{"compound": "SrCr3Ga5", "space_group": "Pnma, No. 62", "method": "DFT-r2SCAN", "formation energy from the elements [eV atom⁻¹]": -0.16}